Calculations on cubic TaCa6O8 in Fm-3m with DFT-r2SCAN yield a magnetization M of 0.02 Bohr magnetons per atom.
With r2SCAN+U, we obtain for orthorhombic MnMg14LiO16 in Pmmm a Mn–O nearest-neighbor distance of 1.91 Å, a Mg–O nearest-neighbor distance of 2.03 Å and a Li–O nearest-neighbor distance of 2.10 Å.